Formula, System, Theory, Remark, Result
thermal ALD cycle CoCl2 → purge → SiH4 → purge → H2 → purge for CoSi2 on the Co/Si-terminated (110) surface of CoSi2, "doses: 10 Pa for 2 s then 100 Pa for 10 s then 100 Pa for 10 s, with 5 s purges", a mean-field microkinetic model on r2SCAN+rVV10//rev-vdW-DF2 (worse than guessing on published processes), "this model missed its lab check; growth may be false or begin too cold, as the functionals may put it too far downhill; growth from the precursor alone may be false; unlimited, CVD-like growth from an endless supply of gas; the amount may depend on the film's assumed reach", net Co growth per cycle (300 °C) 52 atoms/nm²; net Si growth per cycle (300 °C) 100 atoms/nm²; net Co growth per cycle (400 °C) 49 atoms/nm²; net Si growth per cycle (400 °C) 98 atoms/nm²
"thermal ALD Co on Co(0001), pulse sequence CoH(PF3)4 → O2 → NH3", "doses: 10 Pa for 2 s then 100 Pa for 10 s then 100 Pa for 10 s, with 5 s purges", a mean-field microkinetic model on r2SCAN+rVV10//rev-vdW-DF2 (worse than guessing on published processes), "this model missed its lab check; no growth of Co, with solid Co3O4 favoured; that may be false, as this functional puts deposition too far uphill", net Co growth per cycle (100 °C) 0.00 atoms/nm²